Simulation summary

Sb_1 on clean TiN(100) by r2SCAN+rVV10 (remark: not checked against measurements; the program warned about an electronic state) → adsorption energy relative to the free atom (negative = bound) -2.676 eV
perovskite SrTiO3:Hf (1 Hf_Ti per 4 f.u.), (001) film coherently strained to SrRuO3, space group P4, pseudocubic axes with a ≤ b by PBEsol on r2SCAN+rVV10 geometries (remark: not checked against measurements; functionals give different space groups; for one orientation of the dopants) → average Born effective charge of Ti along the a axis 6.87 e, average Born effective charge of Ti along the b axis 6.87 e, mean Ti Born charge Z* parallel to the c axis 6.18 e, average Born effective charge of O along the a axis -3.08 e, average Born effective charge of O along the b axis -3.08 e, mean O Born charge Z* parallel to the c axis -2.96 e
macedonite (O3PbTi), titanium-site aluminum by DD-RSH-CAM (remark: this method missed its lab check) → (0/−) acceptor level above the valence band 0.39 eV, (0/−) acceptor level below the conduction band 3.49 eV
InMe3 adsorbed on AlN(0001), with NH2 on three in four of the top Al atoms and NH3 on the rest, molecular adsorption, coverage 1.00 nm⁻² by ωB97M-V//r2SCAN+rVV10 (remark: not checked against measurements; the slab has an unscreened polarization field) → E_slab+ads − E_slab − E_ads,free -0.92 eV
amorphous Si3N4 film surface with NH2 and NH site densities of 4.3 and 4.3 nm⁻², respectively, reaction [CHO2]* + HfCl4 → Cl* + [CHO2]HfCl3 at a full inhibitor layer of HCOOH (bound by HCOOH + NH2* → CHO2* + NH3; 4.3 per nm²), surface cell area 1.16 nm², p = 10 Pa by transition-state theory on r2SCAN+rVV10 (remark: not checked against measurements; its edge-sharing tetrahedra may be unusually reactive; one patch of a glass that a learned potential made; the slab has a lower form; with estimated vibrations) → log10 of the frequency factor for reaction of the adsorbed molecule in s⁻¹ at 250 °C 11.8, log10 of the forward rate constant from the adsorbed state (s⁻¹) at 250 °C -9.6
an isolated pair of neutral Br and Re atoms, lowest electronic state found, classical scattering by the repulsive part of the potential, Br striking Re at rest, by laboratory energy by scalar-relativistic r2SCAN (remark: not checked against measurements) → nuclear stopping cross section at 143 eV 293 eV Å², nuclear stopping cross section at 429 eV 570 eV Å², nuclear stopping cross section at 1429 eV 1070 eV Å², nuclear stopping cross section at 4287 eV 1780 eV Å²
amorphous InGaZnO4, O atom (neighbours Ga at 1.89 Å (which has 4 O), Zn at 2.00 Å (4 O), Zn at 2.12 Å (4 O), Zn at 2.13 Å (4 O); 2.41 Å from the defect) at an O vacancy (charge 0; the missing O was bonded to 1 In and 3 Zn; nearest metals In at 1.5 Å, Zn at 2.0 Å, Zn at 2.1 Å, Zn at 2.2 Å and Ga at 3.9 Å) by r2SCAN with half a core hole (remark: such values missed their lab check; a learned potential made the glass) → O K-edge absorption onset shift relative to the same atom without the defect -0.19 eV, O K-edge XAS spectral centroid relative to that of the same atom in the absence of the defect -0.26 eV
a-InGaO (In:Ga = 3:1), O atom (bonded to 3 In and 1 Ga at 1.92 to 2.33 Å), pristine, quenched model 1 by r2SCAN with semicore states (remark: such values missed their lab check; a learned potential made the glass) → oxygen-17 quadrupolar coupling C_Q 0.97 MHz
gaseous BMeBr2, name: dibromo(methyl)borane by ωB97X-D3(BJ) → E_ZPE 1.151 eV, lowest vibrational frequency in the harmonic approximation 51 cm^-1, max. harmonic vib. freq. 3167 cm^-1
As4Ta5 [I4/m], r²SCAN geometry by r2SCAN + Boltzmann transport with a constant relaxation time (remark: this method missed its lab check on Hall coefficients for a constant mean free path; so anisotropic that a polycrystal's value can lie far from the mean) → ordinary low-field Hall coefficient RH for B ∥ a at 295 K (negative for electrons) 0.586 ×10⁻¹⁰ m³/C, ordinary Hall resistivity per unit field ρH/B at 295 K for weak B along c (negative for electron-like conduction) -36.9 ×10⁻¹⁰ m³/C, direction-averaged initial slope dρ_H/dB of the ordinary Hall resistivity at 295 K (negative if electron-like) -11.9 ×10⁻¹⁰ m³/C
Ag5 cluster adsorbed on Si(111) with 1 ML H (H to top Si atom ratio of 1:1), most stable configuration found, no reaction with the surface by PBEsol (remark: the same calculation in r2SCAN+rVV10 missed its lab check; the flat form isn't level) → binding energy per atom relative to isolated adatoms (positive = bound) 0.83 eV, excess energy per atom relative to the bulk metal 1.32 eV, Eb = (E_slab + n E_atom − E_cluster/slab)/n 1.76 eV, energy cost of dividing into two surface-bound clusters with 3 and 2 atoms 1.29 eV
isolated neutral H–Xe atom pair, lowest potential curve found, separated-atom asymptote set to zero by scalar-relativistic MP2 (remark: not checked against measurements) → interaction energy at a separation of 0.6 Å 85.61 eV, interaction energy at a separation of 0.7 Å 54.47 eV, interaction energy at a separation of 0.8 Å 35.09 eV, interaction energy at a separation of 0.9 Å 22.87 eV, interaction energy at a separation of 1 Å 15.22 eV, interaction energy at a separation of 1.1 Å 10.47 eV